Computed values

formula, space group, method, result
C16H16ClNO3S, "P21, No. 4", r²SCAN+rVV10, effective mass of electrons at an angle of 3° to the crystallographic c axis 7.2 m_0; effective mass of conduction electrons along a direction inclined 3° to the reciprocal lattice vector a* 36 m_0
Li2SeI6, "R-3, No. 148", r²SCAN+rVV10, ΔE(VB1–VB2) 0.01 eV
CuFe2H2As2O10, "P-1, No. 2", r²SCAN+U shifted to the HSE06 gap, optical absorption edge at 1 μm⁻¹ (direct transitions only) 3.35 eV; theoretical blueshift of the absorption onset from the bandgap 0.01 eV; optical absorption edge at 10 μm⁻¹ (direct transitions only) 3.81 eV; direct contribution to the absorption coefficient at 589 nm 0.00 per μm; ideal solar cell efficiency for a 0.5 μm thick absorber with direct absorption only 2.0 %
LaCu2Zn9, "I41/amd, No. 141", DFT (r2SCAN), avg. Bader vol. (La) 22.1 Å^3; avg. Bader vol. (Cu) 14.0 Å^3; avg. Bader vol. (Zn) 14.8 Å^3
RbNa2UBr6, "R3, No. 146", r²SCAN+U, energy above the convex hull 34 meV/atom; calculated density 3.99 g/cm³
BaEuMnS3, "Cmcm, No. 63", r²SCAN+rVV10, magnetic moment at the Eu site 6.68 μB; magnetic moment at the Mn site -3.99 μB
Ba2PdPt3Sb4, P-4m2, DFT (r2SCAN), free-carrier plasma frequency 4.00 eV; r.m.s. Fermi speed 5.30 ×10⁵ m/s; interconnect figure of merit ρλ 18.0 ×10⁻¹⁶ Ω m²; lowest free-carrier plasma energy 2.39 eV; plasma frequency along the direction where it is highest 4.60 eV; resistivity–mean free path product along the best axis 13.6 ×10⁻¹⁶ Ω m²
(NH4)3P3O6N3H3·H2O, "P21, No. 4", r²SCAN+rVV10 shifted to the HSE06 gap, long-wavelength refractive index 1.57; clamped-ion dielectric permittivity ε(∞) 2.46; refractive index at 589 nm 1.58; long-wavelength Δn 0.011; birefringence (λ = 589 nm) 0.011; Abbe number Vd 74